Pbca HfO2 (001) with an I4/mmm ZrH2 (112) overlayer; r2SCAN+rVV10; shortest distance across 2.13 Å; interface dipole -1.04 eV
Fd-3m LiGa(100) on Pnma Sr3GeO(010); r2SCAN+rVV10; shortest distance across 1.81 Å; interface dipole 1.56 eV